free-standing 2H-WSe2 monolayer with Ta at the W site was studied in hybrid DFT (HSE06) (remark: depends on the cell's size; not checked against measurements), where its formation energy when neutral (from bcc Ta and bcc W) equals -0.70 eV.

Within rev-vdW-DF2 + harmonic transition-state theory, O diffusion into the Al-terminated θ-CuAl2(001) surface (1.4 × 10¹⁴ O atoms/cm², from the preferred adsorption site to the preferred site up to 2.15 Å below the surface) (remark: not checked against measurements) is found to have a log10 of the rate constant in s⁻¹ (200 °C) of -5.3, a log10 of the rate constant in s⁻¹ (300 °C) of -2.1 and a log10 of the rate constant in s⁻¹ (400 °C) of 0.1.

The reaction GaMe3 → GaMe2* + Me* (GaMe3 = trimethylgallium) at a full inhibitor layer of butanethiol (bound by BuSH → C4H9S* + ½ H2; 5.9 per nm²) on bare Mo(110) slab (lateral cell area: 1.54 nm²) was studied in r2SCAN+rVV10 (remark: not checked against measurements; the inhibitors move aside, over an unknown barrier), where its reaction energy (from the separated reactants to the adsorbed products) equals 1.19 eV.

Within transition-state theory on rev-vdW-DF2//r2SCAN+rVV10, WF6 adsorbed on a full inhibitor layer of acetic acid (bound by AcOH → C2H3O2* + ½ H2; 5.6 per nm²) on bare TiN(100) (1.78 nm² cell, gas at 10 Pa) (remark: not checked against measurements; its electronic state is in doubt; the adsorbed precursor is ionized, so this holds only at about one per cell; with estimated vibrations) is found to have a log10 of the equilibrium fractional coverage by the intact molecule, ignoring reactions (400 °C) of -6.4.

The Sb_Si defect in β-Si3N4 (space group P6_3/m) (spin magnetic moments of 1 and 0 μB in charge states 0 and -1, respectively, metastable in charge state 0) was studied in DFT (r2SCAN) (remark: it has rearranged away from the named sites; one charge is never the lowest (negative U); this method missed its lab check), where its transition level above valence band (0/-1) equals 1.16 eV and its transition level below conduction band (0/-1) equals 3.83 eV.

the gas-phase dissociative electron attachment e⁻ + AlH2(OtBu) → AlH(OtBu) + H⁻ was studied in B2GP-PLYP-D3(BJ)//ωB97X-D3(BJ) (remark: not checked against measurements), where its thermochemical threshold energy at 0 K equals 2.99 eV.

Within optB88-vdW//r2SCAN+rVV10, (benzene)(1,3-cyclohexadiene)ruthenium adsorbed on a full inhibitor layer of acetic acid (bound by AcOH → C2H3O2* + ½ H2; 7.6 per nm²) on bare Ru(0001) slab (lateral cell area: 1.57 nm²) (remark: not checked against measurements) is found to have a molecular adsorption energy (negative if bound) of -0.53 eV.

Within DD-PBE0 on HSE06 geometries, the Co_Si defect in Si-I (charge -2, spin 3/2, about Td symmetry, nucleus: Co with 4 Si at 2.31 Å, part of the defect and with the most spin) (remark: transition-metal guests' couplings missed their lab check; sensitive to the k-mesh; the orbital term is left out, and may be large) is found to have an isotropic ⁵⁹Co hyperfine coupling a of -47.9 MHz and an axial ⁵⁹Co hyperfine coupling b (A∥ = a + 2b) of 0.00 MHz.

Within scalar-relativistic MP2, an isolated pair of neutral P and Cu atoms (lowest electronic state found, head-on collision, by centre-of-mass energy) (remark: not checked against measurements) is found to have a distance of closest approach (at 1 eV) of 1.599 Å, a distance of closest approach (at 3 eV) of 1.514 Å, a distance of closest approach (at 10 eV) of 1.347 Å, a distance of closest approach (at 30 eV) of 1.135 Å, a distance of closest approach (at 100 eV) of 0.884 Å and a distance of closest approach (at 300 eV) of 0.685 Å.

Within HSE06 + transition-state theory with a kT/h prefactor, a N3≡Ga• dangling bond near the SiO2/GaN polar-face interfaces (0.7 Å into the GaN from interface 1, the Ga face, (0001), of GaN against SiO2, total charge 0, reaction: Ga-H + HF → Ga-F + H2) (remark: one path at one site in one model; the H2 is bound to the site; an end point may not be fully relaxed; more than one step, with one saddle converged; not checked against measurements) is found to have a log10 of the zero-point-corrected forward rate per second (at 125 °C) of 9.4 and a log10 of the zero-point-corrected forward rate per second (at 400 °C) of 11.1.

the aqueous cleavage of the Si-O bond of Si(CH3)3-OSiH3 (a cluster model of a low-k organosilicate) by HF with acetic acid (3 additional explicit water molecules, 1 M preassociated etchant, direct pathway without adduct formation) was studied in LC-ωPBE-D3(BJ)/SMD//B3LYP-D4 (remark: this method missed its lab check), where its Gibbs energy of the reactant complex relative to the separated reactants (25 °C) equals 22.6 kJ/mol, its Gibbs energy of the transition state relative to the separated reactants (Si-F forms, Si-O breaks and 2 H transfers, 25 °C) equals 94.5 kJ/mol and its Gibbs energy of the product complex relative to the separated reactants (25 °C) equals 16.0 kJ/mol.

The reaction OH* + BuPO3H2 → O2P(OH)Bu* + H2O (BuPO3H2 = butylphosphonic acid) on amorphous HfO2 film surface with an areal OH density of 6.7/nm² (1.19 nm² periodic slab, gas held at 10 Pa) was studied in transition-state theory on ωB97M-V//r2SCAN+rVV10 (remark: r2SCAN+rVV10 missed its lab check on sticking probabilities; a higher saddle may lie on the way; a lower path may exist; one patch of a glass that a learned potential made; with estimated vibrations), where its log10 of the net rate per site in s⁻¹, ignoring competing reactions (150 °C) equals 4.3, its log10 of the net rate per site in s⁻¹, ignoring competing reactions (250 °C) equals 4.3, its log10 of the net rate per site in s⁻¹, ignoring competing reactions (350 °C) equals 4.3 and its log10 of the net rate per site in s⁻¹, ignoring competing reactions (450 °C) equals 4.2.